Lu6IrBr10 (P-1) by r2SCAN+rVV10 => effective density of states for holes at T = 300 K 1.4e+20 cm^-3, splitting between the top valence band and the next same-spin band 0.10 eV, absolute energy difference between the majority- and minority-spin VBMs 0.01 eV